Computed values

Q: What does r2SCAN+U give for Co2(AsO4)Cl in P2_1/m?
A: The phonon cut-off frequency ν_max is 979 cm-1, the highest zone-centre LO frequency is 976 cm-1, the mean phonon frequency is 343 cm-1, the Debye characteristic temperature from the first moment of the phonon spectrum is 659 K, the widest phononic band gap is 172 cm-1 and the zero-point energy is 63.9 meV per atom.

Task: estimate the r²SCAN result for Ba2Mg17 in R-3m.
Answer: phonon cut-off frequency ν_max 299 cm-1, mean phonon frequency 163 cm-1, Debye characteristic temperature from the first moment of the phonon spectrum 312 K, widest phononic band gap 14 cm-1, zero-point energy 30.2 meV per atom and c_v at 298 K 0.651 J/g·K

Q: What does r2SCAN+rVV10 give for Pt(NO3)2 in P2_1/c?
A: The phonon cut-off frequency ν_max is 1593 cm-1, the highest zone-centre LO frequency is 1589 cm-1, the mean phonon frequency is 574 cm-1, the Debye characteristic temperature from the first moment of the phonon spectrum is 1100 K, the widest phononic band gap is 268 cm-1 and the zero-point energy is 106.7 meV per atom.

Q: What does r²SCAN give for OsAl2 in I4/mmm?
A: The phonon cut-off frequency ν_max is 489 cm-1, the mean phonon frequency is 272 cm-1, the Debye characteristic temperature from the first moment of the phonon spectrum is 522 K, the widest phononic band gap is 23 cm-1, the zero-point energy is 50.6 meV per atom and the c_v at 298 K is 0.262 J/g·K.

Task: estimate the r2SCAN+rVV10 result for AuSO4 in P-1.
Answer: phonon cut-off frequency ν_max 1302 cm-1, highest zone-centre LO frequency 1298 cm-1, mean phonon frequency 471 cm-1, Debye characteristic temperature from the first moment of the phonon spectrum 903 K, widest phononic band gap 187 cm-1 and zero-point energy 87.5 meV per atom

Q: What does r²SCAN give for RbC4N5 in P2_1/c?
A: The phonon cut-off frequency ν_max is 2302 cm-1, the highest zone-centre LO frequency is 2302 cm-1, the mean phonon frequency is 653 cm-1, the Debye characteristic temperature from the first moment of the phonon spectrum is 1254 K, the widest phononic band gap is 786 cm-1 and the zero-point energy is 121.5 meV per atom.

Task: estimate the r²SCAN result for Ba4MgSi2N6 in Fddd.
Answer: phonon cut-off frequency ν_max 885 cm-1, highest zone-centre LO frequency 885 cm-1, mean phonon frequency 342 cm-1, Debye characteristic temperature from the first moment of the phonon spectrum 655 K, widest phononic band gap 79 cm-1 and zero-point energy 63.5 meV per atom

Q: What does r²SCAN give for Cs2TcF6 in P-3m1?
A: The phonon cut-off frequency ν_max is 605 cm-1, the highest zone-centre LO frequency is 605 cm-1, the mean phonon frequency is 229 cm-1, the Debye characteristic temperature from the first moment of the phonon spectrum is 439 K, the widest phononic band gap is 224 cm-1 and the zero-point energy is 42.6 meV per atom.

Task: estimate the r²SCAN result for Cu2CdSiSe3S in Cm.
Answer: phonon cut-off frequency ν_max 481 cm-1, highest zone-centre LO frequency 481 cm-1, mean phonon frequency 179 cm-1, Debye characteristic temperature from the first moment of the phonon spectrum 343 K, widest phononic band gap 95 cm-1 and zero-point energy 33.2 meV per atom

Q: What does r2SCAN+rVV10 give for K3BAs2 in C2/c?
A: The phonon cut-off frequency ν_max is 1029 cm-1, the highest zone-centre LO frequency is 1029 cm-1, the mean phonon frequency is 183 cm-1, the Debye characteristic temperature from the first moment of the phonon spectrum is 351 K, the widest phononic band gap is 628 cm-1 and the zero-point energy is 34.0 meV per atom.

Task: estimate the r²SCAN result for KCuHfSe2S in Cmcm.
Answer: phonon cut-off frequency ν_max 319 cm-1, mean phonon frequency 147 cm-1, Debye characteristic temperature from the first moment of the phonon spectrum 283 K, widest phononic band gap 0 cm-1, zero-point energy 27.4 meV per atom and c_v at 298 K 0.302 J/g·K

Q: What does r2SCAN+rVV10 give for Rb4La3YS8 in R-3m?
A: The phonon cut-off frequency ν_max is 292 cm-1, the highest zone-centre LO frequency is 292 cm-1, the mean phonon frequency is 151 cm-1, the Debye characteristic temperature from the first moment of the phonon spectrum is 290 K, the widest phononic band gap is 14 cm-1 and the zero-point energy is 28.1 meV per atom.

Q: What does r²SCAN give for Bi2TiO5 in Cmc2_1?
A: The phonon cut-off frequency ν_max is 879 cm-1, the highest zone-centre LO frequency is 872 cm-1, the mean phonon frequency is 306 cm-1, the Debye characteristic temperature from the first moment of the phonon spectrum is 587 K, the widest phononic band gap is 86 cm-1 and the zero-point energy is 56.9 meV per atom.

Q: What does r²SCAN give for In2SnO5 in Cmcm?
A: The phonon cut-off frequency ν_max is 776 cm-1, the highest zone-centre LO frequency is 762 cm-1, the mean phonon frequency is 341 cm-1, the Debye characteristic temperature from the first moment of the phonon spectrum is 655 K, the widest phononic band gap is 6 cm-1 and the zero-point energy is 63.5 meV per atom.

Task: estimate the r2SCAN+rVV10 result for RuBr3 in P63/mcm (remark: may be too low, without LO-TO splitting).
Answer: phonon cut-off frequency ν_max 257 cm-1

Task: estimate the r2SCAN+rVV10 result for BaInP in Pnma (remark: may be too low, without LO-TO splitting).
Answer: phonon cut-off frequency ν_max 309 cm-1

Q: What does r²SCAN give for CaPd2Si2 in I4/mmm?
A: The phonon cut-off frequency ν_max is 374 cm-1, the mean phonon frequency is 196 cm-1, the Debye characteristic temperature from the first moment of the phonon spectrum is 376 K, the widest phononic band gap is 59 cm-1, the zero-point energy is 36.5 meV per atom and the c_v at 298 K is 0.370 J/g·K.

Task: estimate the r²SCAN result for Ca2LaRuO6 in P-1.
Answer: phonon cut-off frequency ν_max 700 cm-1, mean phonon frequency 319 cm-1, Debye characteristic temperature from the first moment of the phonon spectrum 613 K, widest phononic band gap 21 cm-1, zero-point energy 59.4 meV per atom and c_v at 298 K 0.481 J/g·K

Task: estimate the r2SCAN+rVV10 result for AgCd2GaSe4 in I-42m.
Answer: phonon cut-off frequency ν_max 258 cm-1, highest zone-centre LO frequency 258 cm-1, mean phonon frequency 132 cm-1, Debye characteristic temperature from the first moment of the phonon spectrum 253 K, widest phononic band gap 24 cm-1 and zero-point energy 24.6 meV per atom

Q: What does r²SCAN give for MgF2 in I41/amd?
A: The phonon cut-off frequency ν_max is 632 cm-1, the highest zone-centre LO frequency is 632 cm-1, the mean phonon frequency is 324 cm-1, the Debye characteristic temperature from the first moment of the phonon spectrum is 621 K, the widest phononic band gap is 0 cm-1 and the zero-point energy is 60.2 meV per atom.
In experiments on MgF2 (tetragonal, P42/mnm), the Debye temperature is 535 K (single crystal).

Q: What does r²SCAN give for RuP2O7 in P-1?
A: The phonon cut-off frequency ν_max is 1207 cm-1, the mean phonon frequency is 523 cm-1, the Debye characteristic temperature from the first moment of the phonon spectrum is 1004 K, the widest phononic band gap is 136 cm-1, the zero-point energy is 97.4 meV per atom and the c_v at 298 K is 0.563 J/g·K.

Q: What does r²SCAN give for CeOsSi in P4/nmm?
A: The phonon cut-off frequency ν_max is 367 cm-1, the mean phonon frequency is 188 cm-1, the Debye characteristic temperature from the first moment of the phonon spectrum is 360 K, the widest phononic band gap is 141 cm-1, the zero-point energy is 34.9 meV per atom and the c_v at 298 K is 0.191 J/g·K.

Task: estimate the r²SCAN result for Ag2MgSiS4 in I-4.
Answer: phonon cut-off frequency ν_max 534 cm-1, highest zone-centre LO frequency 534 cm-1, mean phonon frequency 225 cm-1, Debye characteristic temperature from the first moment of the phonon spectrum 432 K, widest phononic band gap 79 cm-1 and zero-point energy 41.9 meV per atom

Task: estimate the r2SCAN+rVV10 result for MgSn3Se4 in R-3m (remark: may be too low, without LO-TO splitting).
Answer: phonon cut-off frequency ν_max 256 cm-1